Simulation summary

[HSE06] vacancy-ordered double perovskite cesium hexabromotellurate in #225, (111) surface plane, 12.6 Å thick: surface energy γ = 0.0 J m⁻²
[PET-OMat-S (machine-learned potential)] Zr2Sn in I4/mcm, (101) surface, 10.9 Å film: surface energy γ = 1.4 J m⁻²
[r2SCAN] UCo in #199, (110) surface plane, 13.2 Å thick (remark: doubtful: the cells may be in different spin or electronic states, so their differences needn't come from the stated change): surface energy γ = 2.0 J m⁻²
[r2SCAN] La4N2O3 in #12, (010) surface plane, 3.7 Å thick: surface energy γ = 0.9 J m⁻²
[r²SCAN-L] CsBeF3 in #19, (001) surface plane, 12.9 Å thick (remark: doubtful: it includes the strain energy of another functional's geometry): surface energy γ = 0.1 J m⁻²
[GAM] NaBi2NbO6 in #14, (010) surface plane, 9.1 Å thick (remark: doubtful: it includes the strain energy of another functional's geometry): surface energy γ = 0.4 J m⁻²
[PBEsol] Sr6N2OF3 in #12, (010) surface plane, 11.1 Å thick: surface energy γ = 0.8 J m⁻²
[HSE06] Ti5Ir6Zn in #71, (001) surface plane, 18.5 Å thick (remark: doubtful: it includes the strain energy of another functional's geometry): surface energy γ = 2.7 J m⁻²
[PBEsol] Y3AsS2 in #164, (10-10) surface plane, 10.2 Å thick: surface energy γ = 1.4 J m⁻²
[PET-OMat-S (machine-learned potential)] Mn4GaC2As in #187, (11-20) surface plane, 7.3 Å thick: surface energy γ = 1.6 J m⁻²
[r2SCAN] Ag2PdO2 in #71, (010) surface plane, 4.5 Å thick: surface energy γ = 0.9 J m⁻²
[MACE-MPA-0 (machine-learned potential)] Nb2CuZn3 in P63/mmc, (10-10) surface, 4.3 Å film: surface energy γ = 1.5 J m⁻²
[PET-OMat-S (machine-learned potential)] MoCr in Fd-3m, (311) surface, 3.6 Å film: surface energy γ = 2.9 J m⁻²
[MACE-MPA-0 (machine-learned potential)] HfNbPd in P4/nmm, (100) surface, 5.1 Å film: surface energy γ = 2.1 J m⁻²
[r2SCAN] Ni5SnAs2 in #71, (001) surface plane, 5.6 Å thick: surface energy γ = 1.3 J m⁻²
[r²SCAN+rVV10] NiSn2 in #62, (010) surface plane, 8.0 Å thick: surface energy γ = 1.1 J m⁻²
[HSE06] NbCuAl in #107, (110) surface plane, 8.1 Å thick (remark: doubtful: it includes the strain energy of another functional's geometry): surface energy γ = 1.9 J m⁻²
[r2SCAN] CaLa2Te3 in P-3m1, (10-10) surface, 3.9 Å film: surface energy γ = 0.9 J m⁻²
[HSE12s] Hf4CN3 in P4/mmm, (110) surface, 11.3 Å film (remark: doubtful: it includes the strain energy of another functional's geometry): surface energy γ = 1.7 J m⁻²
[PET-OMat-S (machine-learned potential)] Pd2AuSn4 in #166, (10-11) surface plane, 7.5 Å thick: surface energy γ = 0.5 J m⁻²
[EAM (force field)] Ni5Cu in #187, (11-20) surface plane, 3.7 Å thick: surface energy γ = 3.3 J m⁻²
[r2SCAN] Hf6CuAs2 in #189, (10-10) surface plane, 6.3 Å thick: surface energy γ = 1.9 J m⁻²
[PET-OMat-S (machine-learned potential)] BPSe4 in #82, (100) surface plane, 11.2 Å thick: surface energy γ = 0.2 J m⁻²
[HSEsol] dizirconium silicide in #189, (10-10) surface plane, 12.7 Å thick (remark: doubtful: it includes the strain energy of another functional's geometry): surface energy γ = 2.3 J m⁻²
[PET-OMAD-S (machine-learned potential)] Zr2TaRh in #123, (110) surface plane, 4.6 Å thick: surface energy γ = 1.5 J m⁻²
[LDA] Cs3AuGe4 in Pmmn, (100) surface, 10.7 Å film (remark: doubtful: it includes the strain energy of another functional's geometry): surface energy γ = 0.3 J m⁻²
[MACE-MPA-0 (machine-learned potential)] Ta4WC5 in #139, (110) surface plane, 8.8 Å thick: surface energy γ = 1.7 J m⁻²
[PET-MAD-S 1.6 (machine-learned potential)] Ga3NPSb in #44, (100) surface plane, 5.5 Å thick: surface energy γ = 0.6 J m⁻²
[PBEsol] Rh2Zn4GeSi in #187, (11-20) surface plane, 8.1 Å thick (remark: doubtful: the cells may differ in a second way, such as a distortion that only some of them made, so their differences needn't come from the stated change): surface energy γ = 1.4 J m⁻²
[PET-OMat-S (machine-learned potential)] V2ZnN in #166, (11-20) surface plane, 4.3 Å thick: surface energy γ = 2.1 J m⁻²
[PBEsol] orthorhombic inverse perovskite Sr3SiO, (001) surface plane, 10.6 Å thick: surface energy γ = 0.6 J m⁻²
[HSE06] C2S in #15, (001) surface plane, 14.9 Å thick: surface energy γ = 0.7 J m⁻²